r²SCAN ΔSCF on r²SCAN+rVV10 geometries run on Si₀.₅Ge₀.₅(100) with Si–OH and Ge–H on every dimer, alternating sides along the dimer row, C atom (in CO2; bonded to 2 O, and to Ge of the surface) of reacted CO2 (inserted into a surface Ge-Si bond), adsorbed at a surface density of 0.82 × 10¹⁴ per cm² (remark: one random arrangement of the alloy; other products may be lower; less sure, as electrons probably drifted into a level that the hole pulls down) finished: C 1s core-electron binding energy (CEBE) from the adsorbate-free substrate's vacuum level on a scale anchored to one measured line = 291.87 eV
PBE0-D3(BJ)//ωB97X-D3(BJ) run on reaction CpNi(C3H5)(g) + Si₂H₆(g) → CpNiH(g) + CH₂CHCH₂SiH₂SiH₃(g) (remark: not checked against measurements; the saddle lies below the separated products; part of the path wasn't followed, so the barrier may be higher) finished: activation enthalpy at 298 K relative to the separated reactants on the singlet surface = 87.6 kJ/mol
ωB97M-V//r²SCAN+rVV10 run on amorphous Ta2O5 with 4.7 OH per nm², reaction [C4H9O3P]H* + Hf(NMe2)4 → [C4H9O3P]Hf(NMe2)3* + HNMe2 (Hf(NMe2)4 = tetrakis(dimethylamido)hafnium) at a full inhibitor layer of butylphosphonic acid (bound by BuPO3H2 + OH* → PC4H10O3* + H2O; 4.7 per nm²), 1.27 nm² cell (remark: not checked against measurements; an unconfirmed saddle; one patch of a glass that a learned potential made; the slab has a lower form) finished: transition-state energy referenced to the reactants at infinite separation = 0.13 eV, transition-state energy relative to the adsorbed state = 0.96 eV
scalar-relativistic r²SCAN run on two-atom system of uncharged Zn and Os in free space, lowest state identified, negative values mean the osmium end is negative finished: dipole moment with the atoms 0.8 Å apart = 4.19 D, dipole moment with the atoms 0.9 Å apart = 3.98 D, dipole moment with the atoms 1 Å apart = 3.54 D, dipole moment with the atoms 1.1 Å apart = 3.00 D, dipole moment with the atoms 1.2 Å apart = 2.45 D, dipole moment with the atoms 1.3 Å apart = 1.96 D